## MnCuGa [P-62m], (10-10) surface, 8.1 Å film
hybrid DFT (HSE06) results
computed E_gap: 0.00 eV